Calculated properties

| Crystal | Space group | Case | Theory | Remark | Result |
|---|---|---|---|---|---|
| SrHfTe3 | C2/m | - | r²SCAN+rVV10 | - | rms displacement along one axis at 298 K (Sr) 0.129 Å; rms displacement along one axis at 298 K (Hf) 0.115 Å; rms displacement along one axis at 298 K (Te) 0.115 Å |
| MoS2 | P63/mmc | - | r²SCAN + spin-orbit coupling | - | undoped Seebeck coefficient with scattering by density of states (900 K) 462 μV/K |
| Ge2TeSe | R3m | - | r²SCAN+rVV10 | - | volume 26.8 Å³ per atom |
| ilmenite-type cobalt titanate | - | - | r²SCAN+U | - | percent change of axes for 1 percent of volume (a) 0.26; percent change of axes for 1 percent of volume (c) 0.47 |
| MnFe2F6 | P42/mnm | - | r²SCAN+U | - | vibrational free energy (50 K) 46 meV/atom; vibrational free energy (100 K) 44 meV/atom; vibrational free energy (200 K) 32 meV/atom; vibrational free energy (298 K) 10 meV/atom; vibrational free energy (600 K) -97 meV/atom; vibrational free energy (1000 K) -296 meV/atom |
| ullmannite-type BiIrTe | - | n-type carriers | r²SCAN + spin-orbit coupling | The undoped crystal's own electrons and holes change the coefficient by 10 μV/K or more up to 10¹⁸ per cm³ at 600 K and up to 10¹⁹ at 900 K, and the second set's often at heavier doping and lower temperature too. Those values hang on the gap, and on giving electrons and holes the same relaxation time. r2SCAN usually makes a gap too narrow. HSE06 gives these bands a gap of 0.86 eV | highest power factor over relaxation time (300 K) 22 ×10¹⁰ W/(m K² s); highest power factor over relaxation time (600 K) 65 ×10¹⁰ W/(m K² s); highest power factor over relaxation time (900 K) 100 ×10¹⁰ W/(m K² s) |
| NaMo2(PO4)3 | C2 | - | r²SCAN+U | - | highest phonon frequency 1241 cm-1; highest longitudinal phonon frequency at gamma 1241 cm-1; mean phonon frequency 478 cm-1; Debye temperature of the mean phonon frequency 917 K; widest phonon gap 219 cm-1; zero point energy 88.9 meV/atom |
| NiSnF6 | R-3 | - | r²SCAN+U | - | compliances at 0 K (S11 + S12) 32.6 1/TPa; compliances at 0 K (S13) -9.49 1/TPa; compliances at 0 K (S33) 16.4 1/TPa |
| Bi6CoO8(SO4)2 | C2 | - | r²SCAN+U and HSE06 | signs depend on the cell's orientation | piezoelectric stress coefficient (e34) 0.49 C/m²; piezoelectric stress coefficient (e36) 0.12 C/m² |
| Li2MgGeO4 (lithium magnesium germanate) | Pmn21 | - | r2SCAN | - | vibrational free energy (50 K) 79 meV/atom; vibrational free energy (100 K) 78 meV/atom; vibrational free energy (200 K) 72 meV/atom; vibrational free energy (298 K) 61 meV/atom; vibrational free energy (600 K) -9 meV/atom; vibrational free energy (1000 K) -156 meV/atom |
| La4SbTe2Se | P2/m | - | r²SCAN+rVV10 | - | highest phonon frequency 165 cm-1; mean phonon frequency 107 cm-1; Debye temperature of the mean phonon frequency 206 K; widest phonon gap 0 cm-1; zero point energy 20.0 meV/atom; isochoric specific heat at 298 K 0.192 J/(g K) |
| HgCdTe2 | I-42d | - | HSE06 + spin-orbit coupling | - | undoped Seebeck coefficient (300 K) -630 μV/K; undoped Seebeck coefficient (600 K) -306 μV/K; undoped Seebeck coefficient (900 K) -200 μV/K |